Calculations on MnPd₈Au₂ (space group C2/m, No. 12) with r2SCAN yield a field gradient Vzz (Au) of 0.75 ×10²¹ V/m² and a field gradient's asymmetry (Au) of 0.70.
With r2SCAN, we obtain for β-copper pyrovanadate (absolute temperature 300 K) a lattice thermal conductivity of 2.5 W/(m K), an isotopically pure lattice thermal conductivity of 2.5 W/(m K), a lattice thermal conductivity in 100 nm grains of 2.1 W/(m K), a lattice thermal diffusivity of 1.1 mm²/s and a heat capacity weighted anharmonic linewidth percent of frequency of 3.1.
Calculations on the 193Ir Mössbauer spectrum of Sr3Ir2C (space group C2/c) with r2SCAN yield a quadrupole splitting (Ir) of -6.09 mm/s, a field gradient Vzz (Ir) of -38.7 ×10²¹ V/m² and a field gradient's asymmetry (Ir) of 0.36.
With r2SCAN, we obtain for MgPdPt₂O₆ (space group Cmmm, No. 65) an electron polaron mass of 2.7 m_e and a hole polaron mass of 1.9 m_e.
Calculations on BaPtAuSb2 (space group P21/m) with r2SCAN+rVV10 yield a field gradient Vzz (Pt) of -8.24 ×10²¹ V/m² and a field gradient's asymmetry (Pt) of 1.
Calculations on the 189Os Mössbauer spectrum of Ta2Mn3Os (space group R-3m) with r2SCAN yield a quadrupole coupling (Os) of -0.28 mm/s.
Calculations on juangodoyite Na₂Cu(CO₃)₂ (space group P2₁/c, No. 14) (absolute temperature 300 K) with r2SCAN yield a four phonon percent of heat carrying phonons scattering of 11 and a tunnelling percent of conductivity of 20.
Calculations on V4Mn3Ga (space group Pmmm) with r2SCAN + spin-orbit coupling yield a magnetic anisotropy constant of 0.0004 MJ/m³ and a magnetic anisotropy energy of 0.00 meV per magnetic atom.